DFT results

| Formula | System | Functional | Remark | Σq_IAO(outer H2O) [e] |
|---|---|---|---|---|
| [CoF3(OH)(H2O)2]2− in water | octahedral structure, 2S + 1 = 4 | ωB97M-V/SMD//B3LYP-D4 with 12 explicit outer waters | - | -0.61 |
| [RuF2(OH)2(H2O)2] in aqueous solution | octahedrally coordinated, triplet spin state | ωB97M-V/SMD//B3LYP-D4 with 12 explicit outer waters | - | 0.14 |
| aqueous [Ni(NH2O)(H2O)5]⁺ | octahedral, triplet, ligand bound by 1 amine N; ligand, in any protonation state: hydroxylamine | ωB97M-V/SMD//B3LYP-D4 with 12 explicit outer waters | - | 0.16 |
| [Ni(C6H5O)(H2O)5]⁺ in aqueous solution | octahedral, triplet, ligand bound by 1 phenolic O; ligand, in any protonation state: phenolate | ωB97M-V/SMD//B3LYP-D4 with 12 explicit outer waters | - | 0.22 |
| [Hf(C3H6NO2)(OH)3(H2O)] in aqueous solution | octahedral, singlet, ligand bound by 1 amine N and 1 carboxyl O; ligand, in any protonation state: β-alaninate | ωB97M-V/SMD//B3LYP-D4 with 12 explicit outer waters | - | -0.09 |
| [Ba(H3SiO4)(H2O)7]⁺ in aqueous solution | dodecahedral, singlet, ligand bound by 1 OH, protonated at O ×2 and coordinated O; ligand, in any protonation state: silicate | ωB97M-V/SMD//B3LYP-D4 with 12 explicit outer waters | - | 0.37 |
| [Ni(CH2N5)(OH)(H2O)4] in aqueous solution | octahedral, triplet, ligand bound by 1 ring N; ligand, in any protonation state: 5-aminotetrazolate | ωB97M-V/SMD//B3LYP-D4 with 12 explicit outer waters | - | -0.14 |
| [In(C2H4NO2)(OH)(H2O)3]⁺ in aqueous solution | octahedral, singlet, ligand bound by 1 amine N and 1 carboxyl O; ligand, in any protonation state: glycinate | ωB97M-V/SMD//B3LYP-D4 with 12 explicit outer waters | - | 0.25 |
| [Zr(C3H6NO2)(OH)3(H2O)] in aqueous solution | octahedral, singlet, ligand bound by 1 amine N and 1 carboxyl O; ligand, in any protonation state: L-alaninate | ωB97M-V/SMD//B3LYP-D4 with 12 explicit outer waters | - | -0.06 |
| aqueous [Pt(C6H5N3)(H2O)3]²⁺ | square planar, singlet, ligand bound by 1 ring N, protonated at ring N; ligand, in any protonation state: benzotriazole | ωB97M-V/SMD//B3LYP-D4 with 12 explicit outer waters | - | 0.64 |
| [GeCl4(OH)(H2O)]⁻(aq) | octahedral coordination, spin singlet | ωB97M-V/SMD//B3LYP-D4 with 12 explicit outer waters | - | -0.04 |
| [Ga(C6H5O7)(H2O)3] in aqueous solution | octahedral, singlet, ligand bound by 1 alcohol O and 2 carboxyl O, protonated at carboxyl O; ligand, in any protonation state: citrate | ωB97M-V/SMD//B3LYP-D4 with 12 explicit outer waters | - | 0.15 |
| [Si(C2H3O2)2(OH)3]⁻(aq) | trigonal bipyramidal, singlet, ligand bound by 2 carboxyl O; ligand, in any protonation state: acetate | ωB97M-V/SMD//B3LYP-D4 with 12 explicit outer waters | - | -0.25 |
| [FeF2(H2O)4] in aqueous solution | six-coordinate octahedral, quintet spin state | ωB97M-V/SMD//B3LYP-D4 with 12 explicit outer waters | - | 0.08 |
| [SnF2(H2O)] in aqueous solution | trigonal-pyramidal shape, multiplicity 1 | ωB97M-V/SMD//B3LYP-D4 with 12 explicit outer waters | - | 0.04 |
| [MoCl(OH)2(H2O)3] in aqueous solution | octahedral structure, 2S + 1 = 4 | ωB97M-V/SMD//B3LYP-D4 with 12 explicit outer waters | - | -0.02 |
| [YF4(OH)(H2O)]2− in water | octahedral coordination, spin singlet | ωB97M-V/SMD//B3LYP-D4 with 12 explicit outer waters | - | -0.59 |
| [Ga(S2O3)(H2O)5]⁺ in aqueous solution | octahedral, singlet, ligand bound by 1 S; ligand, in any protonation state: thiosulfate | ωB97M-V/SMD//B3LYP-D4 with 12 explicit outer waters | - | 0.51 |
| [RuF2(H2O)4]²⁺ dissolved in water | octahedrally coordinated, triplet spin state | ωB97M-V/SMD//B3LYP-D4 with 12 explicit outer waters | a structure keeps a stray imaginary mode | 0.73 |
| aqueous [Cu(NH3)(OH)(H2O)3]⁺ | square pyramidal, doublet | ωB97M-V/SMD//B3LYP-D4 with 12 explicit outer waters | a structure keeps a stray imaginary mode | 0.20 |
| aqueous [Ru(C4H4O6)(H2O)3] | octahedral, singlet, ligand bound by 1 alcohol OH and 2 carboxyl O, protonated at alcohol O and coordinated alcohol O; ligand, in any protonation state: L-tartrate | ωB97M-V/SMD//B3LYP-D4 with 12 explicit outer waters | a structure keeps a stray imaginary mode | 0.21 |
| [Ca(C2H3O2)(H2O)6]⁺ in aqueous solution | dodecahedral, singlet, ligand bound by 2 carboxyl O; ligand, in any protonation state: acetate | ωB97M-V/SMD//B3LYP-D4 with 12 explicit outer waters | - | 0.32 |
| [SbCl(OH)2] in aqueous solution | trigonal-pyramidal shape, multiplicity 1 | ωB97M-V/SMD//B3LYP-D4 with 12 explicit outer waters | - | -0.03 |
| [Cu(C2HO4)(H2O)5]⁺ in aqueous solution | octahedral, doublet, ligand bound by 1 carboxyl O, protonated at carboxyl O; ligand, in any protonation state: oxalate | ωB97M-V/SMD//B3LYP-D4 with 12 explicit outer waters | - | 0.35 |
| [Cd(C3H4N2)(H2O)5]²⁺ dissolved in water | octahedral, singlet, ligand bound by 1 ring N, protonated at ring N; ligand, in any protonation state: imidazole | ωB97M-V/SMD//B3LYP-D4 with 12 explicit outer waters | - | 0.52 |
| [Au(C3H4N2)(H2O)]⁺ in aqueous solution | linear, singlet, ligand bound by 1 ring N, protonated at ring N; ligand, in any protonation state: imidazole | ωB97M-V/SMD//B3LYP-D4 with 12 explicit outer waters | - | 0.25 |
| aqueous [In(NH3)(OH)(H2O)4]²⁺ | octahedral, singlet | ωB97M-V/SMD//B3LYP-D4 with 12 explicit outer waters | - | 0.49 |
| [Pt(NH3)2(OH)(H2O)]⁺ in aqueous solution | square-planar geometry, singlet state | ωB97M-V/SMD//B3LYP-D4 with 12 explicit outer waters | - | 0.10 |
| aqueous [Ru(NH3)(H2O)5]²⁺ | octahedral, singlet | ωB97M-V/SMD//B3LYP-D4 with 12 explicit outer waters | - | 0.51 |
| [In(C6H5O7)(H2O)4] in aqueous solution | capped octahedral, singlet, ligand bound by 1 alcohol O and 2 carboxyl O, protonated at carboxyl O; ligand, in any protonation state: citrate | ωB97M-V/SMD//B3LYP-D4 with 12 explicit outer waters | - | 0.16 |
| [Fe(NH3)2(OH)(H2O)2]⁺ in aqueous solution | trigonal bipyramidal, quintet | ωB97M-V/SMD//B3LYP-D4 with 12 explicit outer waters | - | 0.02 |
| aqueous [Ge(C6H5O7)(OH)2(H2O)]⁻ | octahedral, singlet, ligand bound by 1 alcohol O and 2 carboxyl O, protonated at carboxyl O; ligand, in any protonation state: citrate | ωB97M-V/SMD//B3LYP-D4 with 12 explicit outer waters | - | -0.26 |